Computed values

r²SCAN+SOC run on Ta2CuAl5 (P4/mmm) finished: density of states within about 0.4 eV of the Fermi level = 0.486 states/eV per atom
PBEsol run on Ti4C2PSe (P-6m2), neutral phosphorus antisite on the selenium site, 32-site supercell finished: density of states within about 0.4 eV of the Fermi level = 0.460 states/eV per atom
r²SCAN+rVV10 run on Nb2Ni7 (C2/m), substitutional vanadium impurity at the niobium site, dopant: V, 25% finished: density of states within about 0.4 eV of the Fermi level = 0.909 states/eV per atom
r2SCAN run on Ni2Cu4Al9 (P-3m1) finished: density of states within about 0.4 eV of the Fermi level = 0.212 states/eV per atom
r²SCAN+rVV10+SOC run on Pd5AuCu2 (I4/mmm) finished: density of states within about 0.4 eV of the Fermi level = 0.815 states/eV per atom
r2SCAN run on PtPd3Ga4 (R3), neutral palladium antisite on the platinum site, 32-site supercell finished: density of states within about 0.4 eV of the Fermi level = 0.254 states/eV per atom
BEEF-vdW run on Sc4GeAsTe2 (P2/m), substitutional antimony impurity at the arsenic site, substituted fraction x = 1/4 finished: density of states within about 0.4 eV of the Fermi level = 0.376 states/eV per atom
LDA run on δ-AuSn (P63/mmc), Y substituting for Sn, 25% Y finished: density of states within about 0.4 eV of the Fermi level = 0.422 states/eV per atom
HSE06 run on GdB4 (P4/mbm) finished: density of states within about 0.4 eV of the Fermi level = 0.097 states/eV per atom, spin polarisation near the Fermi level = -9.15 %, largest spin moment on one atom = 7.023 μB; vs experiment: ordered moment = 7.14 μB (single crystal, for Gd, low temperature, 11B-enriched, spherical neutron polarimetry)
HSE06 run on HfZr2Cr2N5 (C2/m), neutral vacancy on the zirconium sublattice, 30-site supercell finished: density of states within about 0.4 eV of the Fermi level = 0.144 states/eV per atom, spin polarisation near the Fermi level = -6.77 %, net spin moment of the cell = 16.68 μB, largest spin moment on one atom = 2.824 μB
r2SCAN run on Ca2AuGa (Fm-3m), Cd substituting for Ga, 1 in 8 finished: density of states within about 0.4 eV of the Fermi level = 0.538 states/eV per atom
r²SCAN+SOC run on ScAgZn2 (F-43m) finished: density of states within about 0.4 eV of the Fermi level = 0.391 states/eV per atom